Compound, Symmetry, Theory, Incompressibility [GPa]
B3 N1 O3, P63/m, DFT (r2SCAN), 315